First-principles data

Crystal	Space group	Case	Theory	Remark	Result
C15 ScAl₂	-	Cd(Al), 1/16 substitution	LAK	doubtful: it includes the strain energy of another functional's geometry	substitutional energy 1.1 eV
Zr₂CrN₃	Immm	(001)-oriented surface, film thickness 9.3 Å	r2SCAN meta-GGA	-	surface energy 2.7 J m-2
Hf₃TaRh₂	P4/mmm	-	DFT (PBEsol)	-	bulk modulus B 179 GPa
Ti₅O₂	C2/c	(001)-oriented surface, film thickness 10.7 Å	HSE06 hybrid DFT	-	average DOS within approximately ±0.2 eV of the Fermi level 0.399 states/eV per atom
Ta₃WC₃	R3m	-	MACE-MPA-0 (machine-learned potential)	-	ΔH_f -0.4 eV atom⁻¹
InGa₂P₂Sb	Imm2	-	HSE06 hybrid DFT	-	atomic volume 25 A^3/atom
SrAcO2I	I4mm	-	DFT (PBEsol)	-	isotropic shear modulus μ (Hill approximation) 17.18 GPa; E_VRH 44.38 GPa; single-crystal elastic constant C11 92.09 GPa; single-crystal elastic constant C12 27.50 GPa
SnZrPtSTe₄Se	Cm	-	r2SCAN meta-GGA	-	θ_D from elastic constants 163.8 K